Simulation summary

tetragonal Rh<sub>2</sub>SrB<sub>2</sub>N [No. 139], K incorporated on the Sr sublattice (K<sub>Sr</sub>), sublattice concentration 1/5 by PET-MAD-S 1.6 (machine-learned potential) → substitution energy 2.53 eV
monoclinic Al<sub>5</sub>In<sub>2</sub>As<sub>5</sub>Sb<sub>2</sub> [No. 8], Sn incorporated on the In sublattice (Sn<sub>In</sub>) (site 2 of 2), sublattice concentration 1/6 by rev-vdW-DF2 (remark: doubtful: it includes the strain energy of another functional's geometry) → substitution energy 0.79 eV
orthorhombic CuScCaSe<sub>3</sub> [No. 63], Pt incorporated on the Cu sublattice (Pt<sub>Cu</sub>), sublattice concentration 1/6 by PBEsol → substitution energy 0.81 eV
cubic dimagnesium carbide (Mg<sub>2</sub>C) [No. 225], Cl incorporated on the C sublattice (Cl<sub>C</sub>), sublattice concentration 1/16 by AM05 (remark: doubtful: it includes the strain energy of another functional's geometry) → substitution energy 0.85 eV
triclinic BiCuO<sub>2</sub> [No. 2], Ni incorporated on the Cu sublattice (Ni<sub>Cu</sub>) (site 2 of 2), sublattice concentration 1/6 by GAM (remark: doubtful: it includes the strain energy of another functional's geometry) → substitution energy 0.72 eV
monoclinic Ca<sub>5</sub>P<sub>8</sub> [No. 12], La incorporated on the Ca sublattice (La<sub>Ca</sub>) (site 1 of 3), sublattice concentration 1/10 by LDA (remark: doubtful: it includes the strain energy of another functional's geometry) → substitution energy 0.04 eV
monoclinic Pb<sub>7</sub>S<sub>3</sub>Se<sub>3</sub>Te [No. 8], Sn incorporated on the Pb sublattice (Sn<sub>Pb</sub>) (site 2 of 7), sublattice concentration 1/21 by PBEsol → substitution energy 0.22 eV
wurtzite MgSe [P63mc], Hf substituting for Mg, 1 in 24 by SevenNet-l3i5 (machine-learned potential) → substitution energy 0.78 eV
BeSb2 [C2/c], Te substituting for Sb (site 2 of 5), 1 in 32 by SevenNet-l3i5 (machine-learned potential) → substitution energy -0.52 eV
monoclinic HgAg<sub>2</sub>Br<sub>2</sub>I<sub>2</sub> [No. 5], Cu incorporated on the Ag sublattice (Cu<sub>Ag</sub>) (site 1 of 2), sublattice concentration 1/10 by r2SCAN+D3(BJ) → substitution energy 0.22 eV
monoclinic ordered Sn<sub>0.125</sub>Ge<sub>0.4375</sub>Si<sub>0.4375</sub> [No. 6], Pb incorporated on the Sn sublattice (Pb<sub>Sn</sub>) (next to 3 Ge and 1 Si), sublattice concentration 1/4 by SevenNet-0 (machine-learned potential) → substitution energy 0.83 eV
Zr4N3 [P-1], Mo substituting for Zr (5-fold site), 1 in 16 by r2SCAN+SOC (remark: doubtful: it includes the strain energy of another functional's geometry) → substitution energy 3.11 eV
CdI2-type titanium ditelluride, Co incorporated on the Ti sublattice (Co<sub>Ti</sub>), sublattice concentration 1/9 by rVV10 → substitution energy 2.08 eV
trigonal Ga<sub>3</sub>N<sub>2</sub>P [No. 156], In incorporated on the Ga sublattice (In<sub>Ga</sub>) (next to 1 N), sublattice concentration 1/12 by LDA (remark: doubtful: it includes the strain energy of another functional's geometry) → substitution energy 1.43 eV
hexagonal CuCo<sub>3</sub>LaC [No. 191], Ge incorporated on the C sublattice (Ge<sub>C</sub>), sublattice concentration 1/6 by HSE06 (remark: doubtful: it includes the strain energy of another functional's geometry) → substitution energy 1.57 eV
monoclinic AlIn<sub>2</sub>As<sub>3</sub> [No. 6], Fe incorporated on the Al sublattice (Fe<sub>Al</sub>) (site 1 of 2), sublattice concentration 1/4 by PET-OMat-S (machine-learned potential) → substitution energy 2.05 eV
monoclinic ReVMo<sub>2</sub>S<sub>8</sub> [No. 8], N incorporated on the S sublattice (N<sub>S</sub>) (site 6 of 8), sublattice concentration 1/16 by HSE06+D3(BJ) → substitution energy 1.25 eV
V2Te [P4/nmm], I substituting for Te, 1 in 8 by HSE06+D3(BJ) → substitution energy 0.69 eV
orthorhombic scandium vanadate (ScVO<sub>4</sub>) [No. 63], Ta incorporated on the vanadium sublattice (Ta<sub>V</sub>), sublattice concentration 1/6 by MS2 (remark: doubtful: it includes the strain energy of another functional's geometry) → substitution energy -1.02 eV
tetragonal In<sub>3</sub>NSb<sub>2</sub> [No. 119], Sn incorporated on the In sublattice (Sn<sub>In</sub>) (next to 4 Sb), sublattice concentration 1/15 by r²SCAN → substitution energy 0.36 eV
chalcopyrite silver aluminium telluride, S incorporated on the Te sublattice (S<sub>Te</sub>), sublattice concentration 1/16 by r²SCAN → substitution energy -0.70 eV
Zr3O [P6322], Pd substituting for Zr, 1 in 18 by r2SCAN+SOC → substitution energy 0.51 eV
Cd2Zn2SeTe3 [C2], Sb substituting for Te (site 1 of 2), 1 in 12 by r2SCAN+SOC (remark: doubtful: it includes the strain energy of another functional's geometry) → substitution energy 1.68 eV
tetragonal Pd<sub>5</sub>ScAs [No. 123], Ga incorporated on the As sublattice (Ga<sub>As</sub>), sublattice concentration 1/4 by PBEsol → substitution energy -0.36 eV